DFT results

Calculations on N on O's site next to Zn on Al's site in α-Al2O3 (space group R-3c) (charge +1, spin 1/2, about C1 symmetry, nucleus: O with 1 N at 1.42 Å, 1 Zn at 1.97 Å and 2 Al at 1.99 to 2.16 Å, 1.42 Å from the atom with the most spin) with DD-PBE0 on HSE06 geometries (remark: this charge is never the stable one) yield a ¹⁷O A_iso of -15.9 MHz, an axial component of the ¹⁷O hyperfine tensor, (A∥ − A_iso)/2 of -22.9 MHz, a ¹⁷O quadrupole coupling constant of -12.7 MHz and an integrated spin magnetization in the atom's Voronoi volume of 0.109 electrons. With DD-PBE0 on HSE06 geometries, we obtain for Al on Zr's site next to N on O's site in HfZrO4 (space group Pc) (polar orthorhombic phase, Hf and Zr in alternate (001) planes, charge +3, spin 1/2, on the O site with 1 Hf and 2 Zr at a mean 2.11 Å, about C1 symmetry, nucleus: O with 1 N at 1.32 Å, 1 Zr at 2.17 Å and 1 Hf at 2.51 Å, 1.32 Å from the atom with the most spin) a ¹⁷O A_iso of -20.7 MHz, an axial component of the ¹⁷O hyperfine tensor, (A∥ − A_iso)/2 of -40.6 MHz, a ¹⁷O quadrupole coupling constant of -11.5 MHz and an integrated spin magnetization in the atom's Voronoi volume of 0.225 electrons. With DD-PBE0 on HSE06 geometries, we obtain for a complex of N incorporated on the O sublattice and N incorporated on the O sublattice (N_{O}–N_{O}) in rocksalt magnesium monoxide (charge +3, spin 1/2, about C2v symmetry, nucleus: O with 6 Mg at 1.91 to 2.18 Å, 3.03 Å from the atom with the most spin, mean of 2 alike) a ¹⁷O A_iso of -1.41 MHz, an axial component of the ¹⁷O hyperfine tensor, (A∥ − A_iso)/2 of -1.05 MHz, a ¹⁷O quadrupole coupling constant of -0.63 MHz and an integrated spin magnetization in the atom's Voronoi volume of 0.005 electrons. With r²SCAN on HSE06 geometries, we obtain for Sb on Y's site in cubic Y2O3 (space group Ia-3) (charge -3, spin 1/2, on the Y site with 6 O at a mean 2.28 Å, about C2 symmetry, nucleus: O with 4 Y at 2.19 to 2.33 Å, 3.73 Å from the atom with the most spin, mean of 2 alike) (remark: this charge is never the stable one; in a test radical the isotropic part was over 25% off the all-electron value) a ¹⁷O A_iso of -17.6 MHz and an axial component of the ¹⁷O hyperfine tensor, (A∥ − A_iso)/2 of -4.53 MHz. Calculations on Ag on Zr's site in monoclinic ZrO2 (space group P21/c) (charge -2, spin 1/2, about C1 symmetry, nucleus: O with 3 Zr at 2.09 to 2.22 Å and 1 Ag at 2.12 Å, 2.12 Å from the atom with the most spin) with HSE yield a ¹⁷O A_iso of -40.6 MHz, an axial component of the ¹⁷O hyperfine tensor, (A∥ − A_iso)/2 of -13.8 MHz, a ¹⁷O quadrupole coupling constant of -1.62 MHz, an asymmetry parameter η of 0.23, an integrated spin magnetization in the atom's Voronoi volume of 0.079 electrons and a PAW-sphere s spin population of the atom of 0.005 electrons. With r²SCAN on HSE06 geometries, we obtain for Re on Sn's site in rutile SnO2 (space group P42/mnm) (charge +2, spin 1/2, about D2h symmetry, nucleus: O with 1 Re at 1.90 Å and 2 Sn at 2.21 Å, 1.9 Å from the atom with the most spin, mean of 2 alike) (remark: in a test radical the isotropic part was over 25% off the all-electron value) a ¹⁷O A_iso of 1.03 MHz and an axial component of the ¹⁷O hyperfine tensor, (A∥ − A_iso)/2 of 1.92 MHz. With DD-PBE0 on HSE06 geometries, we obtain for a complex of Y incorporated on the Ti sublattice and a H interstitial defect (Y_{Ti}–H_{i}) in anatase titanium(IV) oxide (charge +1, spin 1/2, about Cs symmetry, nucleus: O with 2 Ti at 2.13 Å and 1 Y at 2.34 Å, with the most spin) (remark: a lower, rearranged state exists) a ¹⁷O A_iso of -41.5 MHz, an axial component of the ¹⁷O hyperfine tensor, (A∥ − A_iso)/2 of -126 MHz, a ¹⁷O quadrupole coupling constant of -14.1 MHz and an integrated spin magnetization in the atom's Voronoi volume of 0.864 electrons. Calculations on Hf on Si's site next to Sn on Si's site in α-quartz SiO2 (space group P3221) (charge -1, spin 1/2, about C1 symmetry, nucleus: O with 1 Hf at 1.87 Å and 1 Sn at 1.99 Å, 1.99 Å from the atom with the most spin) with DD-PBE0 on HSE06 geometries (remark: a lower, rearranged state exists) yield a ¹⁷O A_iso of -11.0 MHz, an axial component of the ¹⁷O hyperfine tensor, (A∥ − A_iso)/2 of -1.92 MHz, a ¹⁷O quadrupole coupling constant of -3.00 MHz and an integrated spin magnetization in the atom's Voronoi volume of 0.009 electrons. With DD-PBE0 on HSE06 geometries, we obtain for a complex of La incorporated on the Hf sublattice and a H interstitial defect (La_{Hf}–H_{i}) in zircon-type hafnium(IV) silicate (charge +2, spin 1, about C1 symmetry, nucleus: O with 1 Si at 1.65 Å and 1 Hf at 2.09 Å, with the most spin) (remark: the defect's images may have set the spin's place) a ¹⁷O A_iso of -29.9 MHz, an axial component of the ¹⁷O hyperfine tensor, (A∥ − A_iso)/2 of -46.3 MHz, a ¹⁷O quadrupole coupling constant of -9.40 MHz and an integrated spin magnetization in the atom's Voronoi volume of 0.565 electrons. Calculations on Y on Hf's site next to interstitial Li in monoclinic HfO2 (space group P21/c) (charge +1, spin 1/2, about C1 symmetry, nucleus: O with 3 Hf at 2.04 to 2.18 Å, 2.65 Å from the atom with the most spin) with r²SCAN on HSE06 geometries (remark: a lower, rearranged state exists; in a test radical the isotropic part was over 25% off the all-electron value) yield a ¹⁷O A_iso of -19.7 MHz and an axial component of the ¹⁷O hyperfine tensor, (A∥ − A_iso)/2 of -19.9 MHz. With DD-PBE0 on HSE06 geometries, we obtain for a complex of Cu incorporated on the Zn sublattice and S incorporated on the O sublattice (Cu_{Zn}–S_{O}) in wurtzite zinc monoxide (charge +2, spin 1/2, about C1 symmetry, nucleus: O with 1 Cu at 1.82 Å and 3 Zn at 1.97 to 2.03 Å, 1.82 Å from the atom with the most spin, mean of 2 alike) a ¹⁷O A_iso of -18.5 MHz, an axial component of the ¹⁷O hyperfine tensor, (A∥ − A_iso)/2 of -15.1 MHz, a ¹⁷O quadrupole coupling constant of -1.43 MHz and an integrated spin magnetization in the atom's Voronoi volume of 0.082 electrons. Calculations on a complex of Ga incorporated on the In sublattice and a native O interstitial (Ga_{In}–O_{i}) in c-diindium trioxide (charge +1, spin 1/2, on the In site with 6 O at a mean 2.19 Å, about C1 symmetry, nucleus: O with 1 Ga at 1.96 Å and 3 In at 2.18 to 2.29 Å, 2.57 Å from the atom with the most spin) with HSE yield a ¹⁷O A_iso of -5.35 MHz, an axial component of the ¹⁷O hyperfine tensor, (A∥ − A_iso)/2 of -4.61 MHz, an integrated spin magnetization in the atom's Voronoi volume of 0.024 electrons, a PAW-sphere s spin population of the atom of 0.001 electrons and a p-orbital spin population in the atom's PAW sphere of 0.022 electrons.